First-principles data

| Compound | Symmetry | Theory | Remark | Mixing enthalpy with respect to Pc AgHgPS₄ and Pc AgHgPSe₄ [meV per atom] |
|---|---|---|---|---|
| Hg₂Ag₂P₂Se₅S₃ | P1, No. 1 | rMS-RPBEl | doubtful: it includes the strain energy of another functional's geometry | 1.295 |